First-principles data

| Crystal | Method | Contact angle [degrees] | Equilibrium interfacial distance d<sub>0</sub> [angstrom] |
|---|---|---|---|
| Re(0001) in contact with rock salt-type TaN(001) | r2SCAN+rVV10 | 80.5 | 2.25 |